Simulation summary

Crystal; Symmetry; Functional; Average DOS within approximately ±0.2 eV of the Fermi level [states/eV per atom]
Si2CGe; P3m1; PBEsol; 0.243